Within r2SCAN+rVV10 with HSE06 band edges, hexagonal SrIn2P2 (10-10) covered by cubic YPt3 (110) (remark: this method failed a lab check: a barrier's change between two metals on one substrate) is found to have an electron barrier height of 0.97 eV and a hole barrier height of 0.04 eV.
HfN on c-BN(110) was studied in r2SCAN with HSE06 band edges (remark: this method failed its lab check), where its electron barrier height equals 4.23 eV and its hole barrier height equals 1.56 eV.
Within r2SCAN with HSE06 band edges, a Nb3Ga/c-BN (001) Schottky junction (remark: this method failed its lab check) is found to have an electron barrier height of 3.79 eV and a hole barrier height of 1.99 eV.
Within r2SCAN+rVV10 with HSE06 band edges, iridium (001)/lanthanum scandate (100) is found to have an electron barrier height of 2.66 eV.
lithium (110)/thorium dioxide (110) was studied in r2SCAN+rVV10 with HSE06 band edges, where its electron barrier height equals 1.57 eV.
a pentamolybdenum trisilicide/silicon (111) Schottky junction, with interfacial P was studied in r2SCAN with HSE06 band edges (remark: this method failed its lab check), where its electron barrier height equals 0.56 eV and its hole barrier height equals 0.56 eV.
cubic indium antimonide (110) covered by α-Pt2Si (112) was studied in r2SCAN+rVV10 with HSE06 band edges (remark: this method failed a lab check: a barrier's change between two metals on one substrate), where its electron barrier height equals -0.27 eV and its hole barrier height equals 0.36 eV.
orthorhombic silicon disulfide (110) covered by trigonal nickel ditelluride (0001) was studied in r2SCAN+rVV10 with HSE06 band edges (remark: this method failed a lab check: a barrier's change between two metals on one substrate), where its electron barrier height equals 1.53 eV and its hole barrier height equals 2.34 eV.
Cmcm YGe(010) on P63/m Si3N4(10-10) was studied in r2SCAN+rVV10 with HSE06 band edges (remark: this method failed a lab check: a barrier's change between two metals on one substrate), where its electron barrier height equals 3.39 eV and its hole barrier height equals 2.40 eV.
a-ZrO1.45N0.36 deposited on 4H-SiC was studied in r2SCAN with hybrid band edges (remark: a learned potential made the glass; this method failed a lab check: barrier for electrons), where its ΔEc (insulator minus the semiconductor) equals -0.127 eV.
a Rh2Si/silicon (100) Schottky junction, with interfacial Au was studied in r2SCAN with HSE06 band edges (remark: this method failed its lab check), where its electron barrier height equals 0.64 eV and its hole barrier height equals 0.48 eV.
a hafnium trialuminide/silicon (100) Schottky junction was studied in r2SCAN with HSE06 band edges (remark: this method failed its lab check), where its electron barrier height equals 0.04 eV and its hole barrier height equals 1.08 eV.
Fm-3m Au(111) on P41212 SiO2(101) was studied in r2SCAN+rVV10 with HSE06 band edges (remark: this method failed a lab check: a barrier's change between two metals on one substrate), where its electron barrier height equals 3.77 eV and its hole barrier height equals 3.79 eV. In the lab, Au on SiO2 (amorphous) shows a Schottky barrier for electrons of 4.1 eV (film, SiO2 electron affinity taken as 0.9 eV, C-V).
the monolayer MoSSe (Se side down)/zirconium silicon sulfide interface was studied in r2SCAN+rVV10 with HSE06 band edges (remark: this method failed a lab check: a barrier's change between two contacts, against spectra), where its electron barrier height equals 1.255 eV and its hole barrier height equals 0.692 eV.
rhodium (001)/scandium oxide (110) was studied in r2SCAN+rVV10 with HSE06 band edges, where its electron barrier height equals 2.84 eV.
Within r2SCAN+rVV10 with HSE06 band edges, rhenium (0001)/magnesium tungstate (010) is found to have an electron barrier height of 0.71 eV.